First-principles data

Formula; Space group; Case; Theory; Remark; Result
SbBrCl3; P1; Te substituting for Br (site 1 of 2), 1 in 6; r²SCANh; -; "calculated energy gap between occupied and unoccupied states 1.821 eV; net μ_spin per cell 1 μB; maximum local spin moment 0.581 μB"
MnV3; Pm-3n; -; r2SCAN; -; density of states N(E) averaged over approximately EF ± 0.4 eV 1.057 states/eV per atom
SnIn2AgAu2; P-4m2; neutral tin antisite on the silver site, 24 atoms/cell; optB88-vdW; doubtful; density of states N(E) averaged over approximately EF ± 0.4 eV 0.328 states/eV per atom
CdMg3Te4; Pm-3m; -; PBEsol+SOC; -; "longitudinal sound velocity vl (polycrystalline) 3.989 km s⁻¹; isotropic aggregate VS 2.221 km s⁻¹; Debye temperature ΘD from the average sound velocity 248.0 K"
Bi2S2Te; R3m; -; DD-r²SCANH; -; "calculated largest gap near EF 1.171 eV; calculated energy gap between occupied and unoccupied states 1.171 eV"
V2Nb4C3; P31m; (10-10) face, film thickness 18.2 Å; PBEsol; -; E_vac − EF 3.50 eV
TaV3Pt8Ni4; I222; -; r2SCAN; -; "D_calc 15.99 g/cm3; average nearest-neighbor distance 2.644 Å; cell length a 5.311 Å; b lattice parameter 7.842 Å; unit-cell edge length c 10.62 Å; average nearest-neighbor distance around Ta (CN = 12) 2.709 Å"
FeIr2Pt; I-4m2; -; PBEsol+DMFT; -; "largest local d moment surviving at long times in the paramagnet 1.972 μB; maximum equal-time d-shell moment 2.482 μB; QP mass enhancement 2.918"
Bi3Sb3S2Te7; P1; Se substituting for Te (site 1 of 7), 1 in 14; mBEEF; doubtful: it includes the strain energy of another functional's geometry; substitution energy -0.18 eV
silicon ditelluride (SiTe2); C2/c; aluminum replacing silicon, 1 out of 12; r²SCAN+D3(BJ); -; "cell length a 11.39 Å; b lattice parameter 6.823 Å; unit-cell edge length c 6.450 Å; average nearest-neighbor distance at the 4-coordinate dopant site 2.618 Å; relative change in mean atomic volume -0.914 %"
Pt4In; -; (100) film, about 9 Å thick ({310} on the underlying cubic axes); HSE06; -; density of states N(E) averaged over approximately EF ± 0.2 eV 0.453 states/eV per atom
Al3Ga2N5; I-4m2; neutral nitrogen monovacancy (next to 4 Ga), 50 atoms/cell; r2SCAN; -; "net μ_spin per cell 1 μB; maximum local spin moment 0.042 μB"